First-principles data

With HSE06, we obtain for SnMnSr in P4/nmm, No. 129 (remark: not the ground state) a magnetic moment of 1.62 μB per atom.
Calculations on ZrNb2ReS8 in P3m1 (-0.8% biaxial strain in the (0001) plane) with v2-sregTM yield a magnetic moment of 0.05 μB per atom.
With PBEsol, we obtain for Rh7Co in Fm-3m, No. 225 (remark: not the ground state) a magnetic moment of 0.40 μB per atom.
With r2SCAN+rVV10, we obtain for MnAu2Ga in Fm-3m (-1.2% uniaxial strain along [110]) a magnetic moment of 1.03 μB per atom.
With r2SCAN+D3(BJ)-ATM, we obtain for MoKCs2BrF5 in I4mm, No. 107 a magnetic moment of 0.30 μB per atom.
With MVS, we obtain for Ni4PdLa in Cmmm, No. 65 a magnetic moment of 0.29 μB per atom.
Calculations on Mn2SrSb2 in P-3m1, No. 164 (+2% (0001) biaxial strain) with AM05 (remark: not the ground state) yield a magnetic moment of 1.47 μB per atom.
With HSEsol, we obtain for B2 zirconium cobalt in Pm-3m, No. 221 (remark: not the ground state) a magnetic moment of 0.51 μB per atom.
With PBEsol, we obtain for MgV2Te4 in C2/m a magnetic moment of 0.57 μB per atom.
With r2SCAN+SOC, we obtain for AuCo3Ca2 in R-3m, No. 166 a magnetic moment of 0.66 μB per atom.
Calculations on EuCu2Sn2 in C2/m (on the lattice of CaCu2Sn2) with r2SCAN+SOC yield a magnetic moment of 1.37 μB per atom.
Calculations on Pt3Rh in P-6m2 (on the lattice of Pt3Au) with PBEsol+SOC yield a magnetic moment of 0.11 μB per atom.